First-principles data

Formula & Symmetry & Case & Theory & Remark & Result \\
\hline
originally bare (1-102) face of alpha-Al2O3 with 4.1 oxygen atoms removed per square nanometer and 2 F put in place of each & - & removal of one surface atom as AlF3(g), cell area 1.22 nm² & r²SCAN+rVV10 & not checked against measurements; a rebuilt layer, which a real surface needn't reach; an upper bound & removal energy at the easiest site found, with any ligands taken from the surface 4.66 eV \\
fluorosilicate glass (SiOF) with 7% F (modelled as Si36F8O68) & - & reaction Si-O + H2S → Si-SH + H-O of one molecule with one Si-O bond, mean over 3 typical bonds & r²SCAN on r²SCAN+rVV10 geometries & barely checked against measurements; the glass is a bond-switching model; probably about 0.2 eV too low, to judge by coupled cluster on molecules; at some sites the attacked bond doesn't fully break & relative TS energy ΔETS (w.r.t. the gas-phase reactant and guest-free glass) 2.44 eV; ΔE‡ relative to the molecule's lowest minimum beside the bond 2.34 eV \\
reaction Al(CH3)3* → Al(CH3)2* + CH3* on Al-terminated θ-CuAl2(001) precovered with 2.2 Me-amd per nm² & - & 1.83 nm² cell, Me-amd: N,N'-dimethylacetamidinate & RPBE//rev-vdW-DF2 & this method puts whole depositions too far uphill; the layer has a lower arrangement that the search missed & energy of reaction with all species adsorbed separately -0.34 eV \\
SiO2/4H-SiC(11-20) & - & O atom (bonded to 3 Si at 1.71 to 1.87 Å; 2.3 Å from the defect's centre; 0.5 Å into the 4H-SiC from the interface) at a Si vacancy (charge +1; spin moment 1 μB; 2.2 Å into the 4H-SiC from the interface) in a stack & HSE06 ΔSCF & atoms' shifts narrowly missed their lab check; one small model of the interface; the mean of any spin-split line; includes a wider rearrangement of the stack; atoms move off their sites; includes this model's interface dipole & O 1s chemical shift from the average binding energy in the bulk-like region of the amorphous SiO2 in the absence of the defect 1.41 eV \\
gaseous ZnEt & - & name: ethylzinc & binary-encounter-Bethe (BEB) theory on G0W0 levels//ωB97X-D3(BJ) & this method missed its lab check & maximum of the total ionization cross section σ_ion(E) for electron collisions 9.78 Å² \\
interstitial hydrogen near the interface between amorphous SiO2 and monolayer MoS2 & - & 0.4 Å into monolayer MoS2 from interface 2, bonded to 1 O in charge state +1 and to 1 S in charge state -1 & HSE06+D3(BJ) & one site in one model; not converged with the cell's size; this method missed its lab check & trap level Et(0/-1) measured from EV of the MoS2 monolayer 1.79 eV; EC − ε(0/-1) for monolayer MoS2 0.33 eV; E(0/-1) − EV, with EV of amorphous SiO2 4.56 eV; E_CBM(a-SiO2) − ε(0/-1) 2.91 eV \\
luzonite AlGa3As4 & - & Cl at an interstitial site, ordered alloy, chemical potentials referenced to the elemental phases & rev-vdW-DF2 with HSE06 band edges & a lower state may be missing; not checked against measurements & energy of defect formation with the Fermi level at the gap centre 1.51 eV; thermodynamically stable charge state at EF = E_VBM + Eg/2 1 e \\
bare TiO2(110) in the rutile structure & - & ordered monolayer of the alcohol C4H10O (R-OH → RO* + H*, R = butyl, H* on a surface anion), Γ = 2.61 molecules nm⁻², 1/cell & r²SCAN+rVV10 on rev-vdW-DF2 geometries & this kind of calculation missed its lab check; sensitive to the slab's thickness; such changes were mostly too negative & surface-dipole contribution to the work function change on coating (vacuum-level step, no band bending) -1.42 eV \\
ZnInGaO4 & R3m & Mg on In's site, ordered model, charge -1, no free-carrier scattering, 1e20 defects/cm³ & PBEsol (partly with r²SCAN force constants) + T-matrix and Boltzmann transport & the same calculation in r2SCAN missed its lab check on dopants that give free carriers; the defect's scattering is probably a little low; the real, disordered material conducts heat much less well & average phonon-defect scattering rate at 3 THz due to force-constant changes only 22 ns⁻¹ \\
rutile SnO2 & - & vacancy on the Sn sublattice next to substitutional Nb on the Sn site, charge -2, spin 1/2, about C1 symmetry, nucleus: O with 2 Sn at 2.06 to 2.10 Å, with the most spin & r²SCAN on HSE06 geometries & - & oxygen-17 quadrupole coupling constant (QCC) -12.8 MHz; N↑ − N↓ in the atom's Voronoi cell 0.841 electrons \\
ZrHfO4 & Pc & substitutional N on the O site next to substitutional C on the O site, polar orthorhombic phase, Hf and Zr in alternate (001) planes, charge +3, at a 4-fold site of O and a 3-fold site of O, C1 symmetry, local vibrational mode: the 2nd highest of 3, mainly a stretch of O-C & DFT-r2SCAN & its lab check passed, but had no case like this; the structure may be metastable in r2SCAN & harmonic frequency ω 1044 cm-1; harmonic vibrational frequency with the defect's ¹⁴N replaced by ¹⁵N 1043 cm-1; harmonic frequency with ¹³C substituted for ¹²C at the defect C atom 1016 cm-1; harmonic LVM frequency with one ¹⁶O located 1.37 Å from the defect C replaced by ¹⁸O 1028 cm-1 \\
clean GaAs(001)-β2(2×4) & - & neutral Te atom on As's site, 2.55 nm² cell & HSE06-D3(BJ)//r²SCAN+rVV10 & r2SCAN+rVV10 missed its lab check; the reference has a trapped carrier, so it depends on that one's depth & ΔE_seg(7→1), negative = favourable -0.90 eV; segregation energy from the seventh atomic layer to the third atomic layer (a fourfold site) (negative if favourable) -0.34 eV; segregation energy from the seventh atomic layer to the third atomic layer (a threefold site next to one anion) (negative if favourable) -0.75 eV; segregation energy from layer 7 to layer 5, negative if favored -0.24 eV \\
reaction AlH3(N(CH3)3)* → AlH2(N(CH3)3)* + H* on Rh(111) precovered with 1.9 acac per nm² & - & 1.57 nm² cell, acac: acetylacetonate & harmonic transition-state theory on optB88-vdW//rev-vdW-DF2 & the same calculation in rev-vdW-DF2 missed its lab check on clean surfaces' barriers; it may split as it lands; may be too fast, as any rise to the separated fragments isn't counted & 200 °C forward rate constant, log10(k/s⁻¹) 12.3; 300 °C forward rate constant, log10(k/s⁻¹) 12.5; 400 °C forward rate constant, log10(k/s⁻¹) 12.6 \\
isolated Mn adatom at the A-type step (square microfacet) of Pt(111) & - & - & DFT-PBEsol & - & adatom energy at the step bottom relative to the terrace -1.020 eV \\
amorphous Si2N2O with 1.7 NH2, 3.4 OH and 3.4 NH per nm² & - & etch step (*N)(*O)2Si(NH2) + HF(g) + NH3(g) → (*N)(*O)2SiF + NH3(g) + NH3(g) (HF replacing NH2, with NH3 as the proton's relay), at the Si that starts bonded to O at 1.63, O at 1.64, N at 1.71 and N at 1.72 Å, whose 1.71 Å bond breaks, 1.18 nm² cell & r²SCAN+rVV10 & this method missed its lab check on barriers; a higher saddle may lie on the way; its edge-sharing tetrahedra may be unusually reactive; one patch of a glass that a learned potential made; one site of one small amorphous model; the saddle covers only a later part of the step; the saddle covers only part of the step; the saddle may be that of another motion; the surface is metastable, as it has a lower form & backward barrier from the surface-bound products 0.92 eV \\
amorphous Ta3N5 & - & one N2 molecule, at one cell's lowest site, centred 2.73 Å from the nearest atom of the undisturbed glass, closest contact N to Ta 2.56 Å & PBE0-D3(BJ) on r²SCAN+rVV10 geometries & not checked against measurements; a learned potential made the glass; for the intact gas, which may also react with the glass & solution energy (relative to the free gas, negative if bound) -0.14 eV \\
amorphous In-Ga-Zn oxide (In:Ga:Zn = 3:1:1) & - & hydroxyl's O at an O vacancy holding two H (charge +2) & DFT-r2SCAN & such values missed their lab check; a learned potential made the glass; some sites include a lasting rearrangement of the glass & site-averaged magnitude of C_Q for ¹⁷O (8 sites) 5.34 MHz; min abs(C_Q) of ¹⁷O over 8 sites 3.57 MHz; upper end of the range of ¹⁷O C_Q magnitudes across 8 sites 6.42 MHz; 1σ spread in the magnitude of C_Q(¹⁷O) across 8 sites 0.93 MHz \\
monoclinic HfO2(010) between TiN(001) electrodes with 7.5 more O per nm² & - & Ti on Hf's site (2.9 Å into the monoclinic HfO2(010) from the electrode's outer plane; nearest its centre are Ti at 0.0 Å, O at 1.9 Å and O at 1.9 Å) in a stack & PBEsol on r²SCAN geometries & atoms' shifts narrowly missed their lab check; one small model of the interface & defect-induced initial-state Ti 2p core-level shift for one atom 3.1 Å from the defect center -0.06 eV; defect-induced initial-state N 1s core-level shift for one atom 3.1 Å from the defect center -0.03 eV; defect-induced initial-state O 1s core-level shift for one atom 3.1 Å from the defect center -0.05 eV; initial-state contribution to the defect-induced Ti 2p binding-energy shift ΔEB of an individual atom 3.2 Å from the defect center (algebraically lower of 2 distinct shifts at that distance) -0.03 eV; defect-induced chemical shift of the titanium 2p binding energy (initial state, one atom, higher-valued of 2 environments at 3.2 Å from the defect centre) 0.03 eV; defect-induced initial-state Hf 4f core-level shift for one atom 3.2 Å from the defect center -0.04 eV \\
reaction Ru(PhEt)(chd)* + O* → Ru(PhEt)* + cyclo[CH(O)CH2CH2CHCHCH]* on Ru(10-11) & - & PhEt: ethylbenzene, chd: 1,3-cyclohexadiene & harmonic transition-state theory on r²SCAN+rVV10//rev-vdW-DF2 & the same calculation in rev-vdW-DF2 missed its lab check on barriers; an adsorbed state has a lower form, perhaps behind a barrier; a lower path, on which other bonds change too, may exist; the path's real top is probably higher; only an estimate, as no saddle converged & log10 of the site-normalized forward rate constant in s⁻¹ at unit coverages, 200 °C -33.5; log10 of the site-normalized forward rate constant in s⁻¹ at unit coverages, 300 °C -25.2; log10 of the site-normalized forward rate constant in s⁻¹ at unit coverages, 400 °C -19.4 \\
GeSe2 with an amorphous structure & - & one Cl2 molecule, static geometry at the minimum-energy site of one simulation cell, centre 3.25 Å from the closest atom of the guest-free glass, closest contact Cl···Se = 2.69 Å & r²SCAN+rVV10 & a learned potential made the glass; for the intact gas, which may also react with the glass; the gas is partly an ion, which semilocal DFT favours & sum of the net Bader charges of the molecule's atoms -0.34 e; length of the intramolecular bond (r_intra) 2.159 Å; largest atomic displacement u_max (glass atoms only) 0.40 Å; glass-network distortion energy ΔE_dist 0.12 eV \\
amorphous In-Ga-Zn oxide (In:Ga:Zn = 5:1:3) & - & O atom (bonded to 2 In and 2 Zn at 2.02 to 2.26 Å), defect-free, quenched sample 6 & r²SCAN with semicore states & such values missed their lab check; a learned potential made the glass & NQCC C_Q for ¹⁷O 4.09 MHz \\
interstitial H in amorphous In-Ga-Sn oxide (In:Ga:Sn = 4:1:1) & - & 155-atom sample no. 3 & DD-PBE0 & a learned potential made the glass; not checked against measurements & depth of the (+1/-1) level below the conduction band edge with each charge state at its most stable site and only the hydride counted at -1 -1.05 eV; CTL (+1/-1) depth from the CBM, most stable site at each charge -0.36 eV \\
Cl⁺ fragment ion production via e⁻ + HfCl3(NCO) → HfCl2(NCO) + Cl⁺ + 2e⁻ in the gas phase & - & - & CCSD(T)//ωB97X-D3(BJ) & not checked against measurements & thermochemical threshold at 0 K 18.15 eV \\
lone Re ad-atom on Fe(100) & - & - & r²SCAN+rVV10 & this method missed its lab check on metal adatoms & energy change on adsorbing an isolated atom on the surface (negative if bound) -5.157 eV \\
perovskite BaTiO3 with 6 La for Ba and 6 Al for Ti in 8 formula units & - & one quasi-random cell, stress-free, space group Ama2 & r²SCAN+rVV10 & not checked against measurements & effective coordination number (ECoN) of La 11.4; largest lanthanum shift from the ideal position 0.10 Å; average Al bond length 1.918 Å; shortest Al bond length 1.897 Å; effective coordination number (ECoN) of Al 6; largest aluminum shift from the ideal position 0.02 Å \\
clean Mo(110) surface after addition of 14.3 H/nm² & - & recoil ejection of MoH from the surface, single trajectory, E_recoil = 8.426 eV, whole-group kick of MoH (shared ligands counted) outward along the normal, 10 Mo-Mo + 2 Mo-H + 2 H-Mo anchoring bonds, Mo depth 1.08 Å below the highest atom, 0.84 nm² cell at 0 K & r²SCAN molecular dynamics & - & rise in potential energy 144.26 fs into the simulation 7.44 eV; rise in potential energy 194.8 fs into the simulation 7.63 eV \\
bare Cu(111) slab & - & adsorbed product of the step B2H6 → H* + B2H5* (B2H6 dissociates at its B-H bond), adsorbate coverage of 1.14 per nm² & r²SCAN on r²SCAN+rVV10 geometries & the product may have lower forms & work function after adsorption 4.74 eV \\
Ti & P63/mmc & free-standing (10-10) nanofilm (thickness 1.78 nm), 14 atomic planes, top and bottom Ti-terminated and truncated 0.85 Å above the next plane, [0001] transport at 300 K & RPBE on rescaled r²SCAN geometries & not checked against measurements; functionals differ widely on its moments & ballistic-limit G/W (chemical potential shift Δμ = -0.2 eV) 10.1 G₀/nm; ballistic-limit G/W (chemical potential shift Δμ = -0.1 eV) 10.4 G₀/nm; ballistic-limit G/W (chemical potential shift Δμ = +0.1 eV) 14.0 G₀/nm; ballistic-limit G/W (chemical potential shift Δμ = +0.2 eV) 17.8 G₀/nm \\
partially F-terminated AlN(0001) (three F to every four top Al atoms) & - & F atom (bonded to W; F-W 1.80 Å; one of 3 alike) of intact adsorbed WF6, adsorbate coverage of 1.00 per nm² & r²SCAN on r²SCAN+rVV10 geometries & the slab has an unscreened polarization field; a bond of the surface opens & Bader effective charge of fluorine in the ground state -0.48 e \\
Ga-Zn-O in the amorphous phase (Ga:Zn at. ratio 1:5) & - & O atom (bonded to 1 Ga and 3 Zn at 1.91 to 2.14 Å), quenched structure 7, no defects & LAK on r²SCAN geometries & such values missed their lab check; a learned potential made the glass & NQCC C_Q for ¹⁷O -2.43 MHz \\
H adatom on Ir(211) precovered with 5.5 O atoms per nm² & - & A = 1.09 nm² & rev-vdW-DF2 & - & q_Bader(ads) -0.10 e; change in surface work function after adsorption 0.02 eV; highest harmonic wavenumber of the adsorbate 1454 cm-1 \\
Si-H cleavage by OH⁻(aq) in Si(SiH3)3-H (cluster model for Si) & - & extra explicit waters: 2, etchant: 1 M, mechanism: associative & ωB97M-V/SMD//B3LYP-D4 & this method missed its lab check; in ωB97M-V/SMD it lies below a neighboring minimum, so is no barrier from that side & ΔG‡ for H transfer via TS3 measured from the separated reactants at 25 °C 49.0 kJ mol⁻¹ \\